Simulation summary

clean GaN(0001)-2×2 with Ga adatoms, neutral S atom on N's site, 1.05 nm² cell; RPBE//r2SCAN+rVV10 (remark: r2SCAN+rVV10 missed its lab check; may include the trapping of the dopant's carrier; the polar slab has an unscreened field); segregation energy from the 6th to the 2nd atomic layer, negative if favorable: -1.23 eV; segregation energy from the sixth to the fourth atomic layer, negative if favourable: -0.39 eV